Simulation summary

9R-RuBaO$_{3}$ (R$\bar{3}$m, no. 166), Hf-on-Ru substitution (Hf$_\text{Ru}$) (site 1 of 2), 1 in 6 | r²SCAN | lattice constant a: 5.798 Å | lattice constant c: 21.72 Å | mean distance from the doped site to its 6 nearest neighbours: 2.078 Å | change in volume per atom: 2.407 %
Ni$_{2}$YbAsP (Fmm2, no. 42) | r²SCAN | elastic Debye temperature: 360.9 K